Task: estimate the PET-OMAD-S (machine-learned potential) result for the (11-20) surface of InGaSb2 (P3m1) (6.8 Å film).
Answer: surface energy per unit area 0.4 J/m^2